Calculated properties

ordered Sr0.5Ca0.5Zn2P2 (C2/m) / DFT-r2SCAN / mean Ca–neighbor distance (6 nearest neighbors) 2.985 Å / mean Sr–neighbor distance (6 nearest neighbors) 3.015 Å
Ca3MgCdO5 (Imm2) / DFT-PBEsol / mean Ca–neighbor distance (6 nearest neighbors) 2.345 Å
CaMgSnPBr3 (Pmmm) / DFT-r2SCAN / mean Ca–neighbor distance (6 nearest neighbors) 2.896 Å
CaCdBi4O12 (Pm) / DFT-r2SCAN / mean Ca–neighbor distance (6 nearest neighbors) 2.373 Å / mean Cd–neighbor distance (6 nearest neighbors) 2.356 Å